Calculated properties

Calculations on the etch step (*O)SiF3 + SF4(g) → *OSF3 + SiF4(g) (SF4 breaking the last Si-O back bond; once the site has reacted with 2 HF) on SiO2(101) surface in the α-cristobalite phase with a silanol number of 4.9 OH/nm² (single silanols) (supercell cross-section 1.63 nm²) with r²SCAN+rVV10 (remark: not checked against measurements; a better way to the gas may need less) yield a desorption energy E_des of the volatile product of 0.32 eV.